Calculated properties

| Formula | System | Method | Result |
|---|---|---|---|
| [Ga(C4H2O4)(H2O)4]⁺ dissolved in water | octahedral, singlet, ligand bound by 2 carboxyl O; ligand, in any protonation state: maleate | ωB97M-V/SMD//B3LYP-D4 with no outer waters | intrinsic atomic orbital charge on Ga 1.36 e; intrinsic atomic orbital charge on the maleate ligand -1.29 e; mean intrinsic atomic orbital charge per water ligand 0.23 e; intrinsic atomic orbital charge on the most positive H 0.452 e |
| [Ga(C6H5O7)(H2O)3] in aqueous solution | octahedral, singlet, ligand bound by 1 alcohol O and 2 carboxyl O, protonated at carboxyl O; ligand, in any protonation state: citrate | ωB97M-V/SMD//B3LYP-D4 with no outer waters | intrinsic atomic orbital charge on Ga 1.32 e; intrinsic atomic orbital charge on the citrate ligand -2.02 e; mean intrinsic atomic orbital charge per water ligand 0.23 e; intrinsic atomic orbital charge on the most positive H 0.451 e |
| [Ga(NH3)3(OH)(H2O)2]²⁺(aq) | octahedral coordination, spin singlet | ωB97M-V/SMD//B3LYP-D4 with no outer waters | intrinsic atomic orbital charge on Ga 1.30 e; mean intrinsic atomic orbital charge per ammonia ligand 0.29 e; mean intrinsic atomic orbital charge per water ligand 0.19 e; intrinsic atomic orbital charge on the hydroxide ligand -0.57 e; intrinsic atomic orbital charge on the most positive H 0.438 e |
| [Ga(C5H7O2)(OH)(H2O)3]⁺ dissolved in water | octahedral, singlet, ligand bound by 2 carbonyl O; ligand, in any protonation state: acetylacetonate | ωB97M-V/SMD//B3LYP-D4 with no outer waters | intrinsic atomic orbital charge on Ga 1.32 e; intrinsic atomic orbital charge on the acetylacetonate ligand -0.37 e; intrinsic atomic orbital charge on the hydroxide ligand -0.56 e; mean intrinsic atomic orbital charge per water ligand 0.21 e; intrinsic atomic orbital charge on the most positive H 0.442 e |
| [Ga(C2O4)(H2O)4]⁺ dissolved in water | octahedral, singlet, ligand bound by 2 carboxyl O; ligand, in any protonation state: oxalate | ωB97M-V/SMD//B3LYP-D4 with no outer waters | intrinsic atomic orbital charge on Ga 1.39 e; intrinsic atomic orbital charge on the oxalate ligand -1.36 e; mean intrinsic atomic orbital charge per water ligand 0.24 e; intrinsic atomic orbital charge on the most positive H 0.457 e |
| [Ga(C2O4)2(H2O)2]⁻ anion in water | octahedral, singlet, ligand bound by 4 carboxyl O; ligand, in any protonation state: oxalate | ωB97M-V/SMD//B3LYP-D4 with no outer waters | intrinsic atomic orbital charge on Ga 1.34 e; mean intrinsic atomic orbital charge per oxalate ligand -1.39 e; mean intrinsic atomic orbital charge per water ligand 0.22 e; intrinsic atomic orbital charge on the most positive H 0.448 e |
| [Ga(C3H3NS)(H2O)5]³⁺(aq) | octahedral, singlet, ligand bound by 1 ring N; ligand, in any protonation state: thiazole | ωB97M-V/SMD//B3LYP-D4 with no outer waters | intrinsic atomic orbital charge on Ga 1.39 e; intrinsic atomic orbital charge on the thiazole ligand 0.35 e; mean intrinsic atomic orbital charge per water ligand 0.25 e; intrinsic atomic orbital charge on the most positive H 0.458 e |
| [GaCl2(H2O)4]⁺ dissolved in water | octahedral coordination, spin singlet | ωB97M-V/SMD//B3LYP-D4 with no outer waters | intrinsic atomic orbital charge on Ga 1.06 e; mean intrinsic atomic orbital charge per Cl ligand -0.47 e; mean intrinsic atomic orbital charge per water ligand 0.22 e; intrinsic atomic orbital charge on the most positive H 0.446 e |
| [GaF5]2- (solvent: water) | TBPY-5 geometry, singlet spin state | ωB97M-V/SMD//B3LYP-D4 with no outer waters | intrinsic atomic orbital charge on Ga 1.45 e; mean intrinsic atomic orbital charge per F ligand -0.69 e |